Li6Ir2O7 in P-1, No. 2 was studied in DFT (r2SCAN), where its Ir-site Vzz equals -26.4 ×10²¹ V/m², its EFG asymmetry parameter η at the Ir site equals 0.51, its magnitude of the Ir quadrupole coupling constant equals 520 MHz and its highest nuclear quadrupole resonance frequency of iridium equals 271 MHz.

Within DFT (r2SCAN), Pd2PtSn4 in C2/m, No. 12 is found to have a Pt-site Vzz of 14.7 ×10²¹ V/m² and an EFG asymmetry parameter η at the Pt site of 0.43.

Within DFT (r2SCAN), Sc11Ir4Al9 in Cmmm is found to have an Ir-site Vzz of 28.7 ×10²¹ V/m², an EFG asymmetry parameter η at the Ir site of 0.97, a magnitude of the Ir quadrupole coupling constant of 566 MHz and a highest nuclear quadrupole resonance frequency of iridium of 324 MHz.

Within r2SCAN+rVV10, C2H4Cl2HgN4 in P21/c is found to have a Hg-site Vzz of -44.7 ×10²¹ V/m², an EFG asymmetry parameter η at the Hg site of 0.16, a magnitude of the Hg quadrupole coupling constant of 418 MHz and a highest nuclear quadrupole resonance frequency of mercury of 210 MHz.